## Au2Zn3 [Fdd2], (100) surface, 9.2 Å film
SG4 results
theoretical energy gap: 0.00 eV

## Ba4Mg4Ag4Al3Ga [R3m, no. 160]
DFT-PBEsol results
density of states within about 0.4 eV of the Fermi energy: 0.655 states/eV per atom
mixing energy relative to BaMgAgGa and BaMgAgAl in the R3m structure: 0.133 meV atom⁻¹

## Ca4MgCdP2As2 [Cm, no. 8]
GLLB-SC results
conduction-band effective mass: 0.24 m0

## In6N5As [Cm, no. 8], neutral As on the N site (site 2 of 3), 36-site supercell, all Δμ = 0 relative to the elemental phases
OFR2 results
remark: doubtful: it includes the strain energy of another functional's geometry
formation enthalpy: 1.05 eV

## Ta6Mo [R-3m, no. 166], Nb replacing Ta (next to 3 Mo and 11 Ta), 1-in-24 replacement
rev-vdW-DF2 results
density of states within about 0.4 eV of the Fermi energy: 1.185 states/eV per atom

## Ca4MoW2SeO16 [P2]
mBJ results
directionally averaged hole effective mass (harmonic mean): 3.040 m0

## cubic Rb3Bi, (110)-oriented surface, film 9.5 angstroms in thickness
AM05 results
density of states within about 0.2 eV of the Fermi energy: 0.566 states/eV per atom

## Nb4Pt [Fmmm, no. 69], (100)-oriented surface, film 3.4 angstroms in thickness
DFT-r2SCAN results
surface energy γ: 2.51 J m-2

## Ba3LiZn2Cd3Ga6 [C2, no. 5]
DFT-r2SCAN results
mean Zn–neighbor distance (5 nearest neighbors): 2.712 angstrom
mean Li–neighbor distance (5 nearest neighbors): 2.766 angstrom

## Ti2VSi2Ge [Cmmm, no. 65], (100)-oriented surface, film 10.6 angstroms in thickness
vdW-DF2 results
density of states within about 0.2 eV of the Fermi energy: 0.682 states/eV per atom

## In4GaP4Sb [Imm2, no. 44], (010)-oriented surface, film 8.4 angstroms in thickness
DFT-HSE06 results
theoretical energy gap: 1.17 eV

## stannite AZTS, Mn replacing Ag, 1-in-8 replacement
r2SCAN+rVV10 results
remark: doubtful: the moment doesn't fit the electron count, so bands are partly filled on this k-mesh
total magnetization of the cell: 4.636 μ_B
maximum local spin moment: 4.322 μ_B

## LiRhS2 [P-3m1, no. 164]
PET-OMat-S (machine-learned potential) results
elastic stiffness constant C44: 30.51 GPa
isotropic Poisson ratio (VRH): 0.274
longitudinal acoustic velocity (polycrystalline average): 5.287 km s⁻¹
transverse sound velocity vt of the polycrystalline aggregate: 2.952 km s⁻¹
Debye temperature from elastic wave velocities: 389.3 K

## FrCdP [P4/nmm, no. 129], (100)-oriented surface, film 15.7 angstroms in thickness
DFT-PBEsol results
VBM depth below vacuum: 2.99 eV

## Cr4VTe8 [P-3m1, no. 164], Sb replacing Te (4-fold site), 1-in-16 replacement
TM results
density of states within about 0.4 eV of the Fermi energy: 0.470 states/eV per atom
degree of spin polarisation around EF: 54.16 %
total magnetization of the cell: 25.02 μ_B
maximum local spin moment: 2.984 μ_B

## Nb6C5N [P-31m, no. 162], (10-10)-oriented surface, film 9.2 angstroms in thickness
DFT-r2SCAN results
surface energy γ: 3.44 J m-2

## Au3Ag5In4 [P3m1, no. 156], neutral Ag on the In site (site 2 of 4), supercell of 48 atoms
DFT-HSE06 results
density of states within about 0.4 eV of the Fermi energy: 0.249 states/eV per atom

## Mg3RhAl3Si2 [P31m, no. 157], neutral Si vacancy, supercell of 54 atoms
DFT-r2SCAN results
remark: doubtful
density of states within about 0.4 eV of the Fermi energy: 0.288 states/eV per atom

## Co5Ni4CuAg2 [Cm, no. 8]
DFT-PBEsol results
magnetic moment: 0.88 μ_B/atom

## Mg4ZnNi3O8 [P-6m2, no. 187]
DFT-PBEsol results
density of states within about 0.4 eV of the Fermi energy: 0.462 states/eV per atom
degree of spin polarisation around EF: -19.93 %
maximum local spin moment: 0.606 μ_B

## Zr3Ag5, slab model of the (110) surface, ~7 Å thick, outermost Ag replaced by Zn
DFT-PBEsol results
density of states within about 0.2 eV of the Fermi energy: 0.841 states/eV per atom

## SrCuGe [I41md, no. 109], (110)-oriented surface, film 4.6 angstroms in thickness
DFT-PBEsol results
work function: 2.66 eV

## Sr2MgPd4Si3 [P-4m2, no. 115], Ge replacing Si (4-fold site), 1-in-12 replacement
DFT-r2SCAN results
unit-cell edge length a: 4.334 angstrom
unit-cell parameter c: 10.24 angstrom
⟨d⟩ from the doped site to its 4 NNs: 2.674 angstrom
relative change in volume per atom: 0.400 %

## V2Ru [I4/mmm, no. 139], Pd replacing Ru, 1-in-9 replacement
DFT-HSE06 results
remark: doubtful: it includes the strain energy of another functional's geometry
energy of substitution: 1.68 eV

## HfZrTiSe6 [Cm, no. 8]
MS-B86bl results
remark: doubtful: it includes the strain energy of another functional's geometry
mixing energy relative to Zr2TiSe6 and Hf2TiSe6 in the C2/m structure: 0.100 meV atom⁻¹

## Ag7Cu3 [P4/mmm, no. 123], (110)-oriented surface, film 8.1 angstroms in thickness
HISS results
density of states within about 0.2 eV of the Fermi energy: 0.253 states/eV per atom

## TaVO5 [Pnma, no. 62], As replacing O (site 1 of 4), 1-in-20 replacement
LDA+U results
remark: doubtful
total magnetization of the cell: 0.500 μ_B
maximum local spin moment: 0.294 μ_B

## ilmenite cadmium metastannate, C replacing O, 1-in-24 replacement
DD-RSH-CAM results
theoretical widest band gap in the vicinity of the Fermi level: 2.626 eV
theoretical gap between the highest occupied and lowest unoccupied levels: 2.626 eV
total magnetization of the cell: 2 μ_B
maximum local spin moment: 1.134 μ_B
experiment: undoped CdSnO3 (ilmenite, R-3): band gap = 3.07 eV

## In2Ga2AsSb3 [P3m1, no. 156], (11-20)-oriented surface, film 8.8 angstroms in thickness
DFT-HSE06 results
E_vac − E_CBM: 3.63 eV

## IrAsTe [Pca21, no. 29], (010)-oriented surface, film 18.5 angstroms in thickness
DFT-r2SCAN results
VBM depth below vacuum: 5.11 eV

## Sc3Hf5N8 [R-3m, no. 166], neutral Sc on the Hf site (site 2 of 3), supercell of 32 atoms
DFT-HSE06 results
density of states within about 0.4 eV of the Fermi energy: 0.201 states/eV per atom

## FeRh2Pt [I-4m2, no. 119]
SevenNet-0 (machine-learned potential) results
elastic stiffness constant C44: 91.15 GPa
isotropic Poisson ratio (VRH): 0.369
longitudinal acoustic velocity (polycrystalline average): 4.694 km s⁻¹
transverse sound velocity vt of the polycrystalline aggregate: 2.136 km s⁻¹
Debye temperature from elastic wave velocities: 297.5 K